Task: estimate the DFT (PBEsol) result for a neutral silicon vacancy (VSi) (next to 2 Si, 3 Ti and 4 Zr) in ordered Zr0.5Ti0.5Si (space group Pmn21) (32 atoms per supercell).
Answer: density of states within about 0.4 eV of the Fermi level 0.502 states/eV per atom

Q: What does DFT (PBEsol) give for a neutral Ta vacancy in ZrTaC2 (space group R-3m) (28-atom cell)?
A: The density of states within about 0.4 eV of the Fermi level is 0.263 states/eV per atom.